| formula | symmetry | functional | result |
|---|---|---|---|
| RbCuZrTe3 | P21/m | r²SCAN+rVV10 | states at Fermi level with spin-orbit coupling 0.03 per eV per atom |
| LiBi4Nb3O14 | C2/c | r2SCAN meta-GGA | nearest neighbours (Nb–O) 1.87 Å; nearest neighbours (Li–O) 1.98 Å; nearest neighbours (Bi–O) 2.19 Å |
| ScCuAu4Zn2 | R-3m | r2SCAN meta-GGA | states at the Fermi level per eV per atom of its element (Sc 3d) 0.81; states at the Fermi level per eV per atom of its element (Cu 3d) 0.095; states at the Fermi level per eV per atom of its element (Au 5d) 0.067; states at the Fermi level per eV per atom of its element (Zn 3d) 0.006 |
| Mg2RhPd | P4/mmm | r2SCAN meta-GGA | mean Bader charge (Mg) 1.58 e; mean Bader charge (Rh) -1.75 e; mean Bader charge (Pd) -1.42 e |